First-principles data

When KNaB2Cl8 (R-3) is calculated with r²SCAN+rVV10, the effective hole mass parallel to the ab plane is 8.3 m0 and the c-axis hole effective mass is 4.6 m0.
We ran r²SCAN+U on CoPbRb2F6 (C2/m) and found that its hole mass 12° off the bc-plane normal is 5.2 m0, its hole effective mass at 12° from the c axis is 16 m0 and its m*_h,b is 18 m0.
We ran r²SCAN+rVV10 on C22H4F10N4O2 (P-1) and found that its effective mass of holes at an angle of 20° to [111] is 0.68 m0, its effective mass of holes at an angle of 9° to [11−1] is 3.4 m0 and its effective mass of holes at an angle of 7° to [1−10] is 41 m0.
When Cs3Sn2(SO4)2Cl3 (C2/m) is calculated with r2SCAN, the m*_h,b is 0.42 m0 and the c-axis hole effective mass is 6.0 m0.
When MgSnB2O6 (R-3) is calculated with r2SCAN, the effective hole mass parallel to the ab plane is 2.5 m0 and the c-axis hole effective mass is 12 m0.
When Bi2SmTl3S6 (C2/m) is calculated with r²SCAN+rVV10, the hole effective mass at 6° from the c axis is 0.73 m0, the hole mass 6° off the bc-plane normal is 0.99 m0 and the m*_h,b is 1.1 m0.
When Sr2Sb2S5 (P21/c) is calculated with r²SCAN+rVV10, the c-axis hole effective mass is 0.37 m0 and the m*_h,b is 1.2 m0.
We ran r²SCAN+U+rVV10 on VNiCsBr6 (C2) and found that its effective mass of holes at 6° to the a-axis is 10 m0, its m*_h,b is 18 m0 and its hole effective mass m_h* at 6° from the (001) normal is 47 m0.
When ordered Rb0.5Na0.5CeS2 (Imma) is calculated with r²SCAN+rVV10, the m_h* (∥ a) is 30 m0.
When Sr2OsO5 (Pnma) is calculated with r2SCAN, the m_h* (∥ a) is 3.4 m0, the m*_h,b is 5.0 m0 and the c-axis hole effective mass is 19 m0.
We ran r2SCAN on CaHfP2O8 (P-3m1) and found that its effective hole mass parallel to the ab plane is 10 m0 and its c-axis hole effective mass is 6.3 m0.
We ran r²SCAN+rVV10 on Rb6HCl2F3 (C2/m) and found that its m*_h,b is 2.9 m0.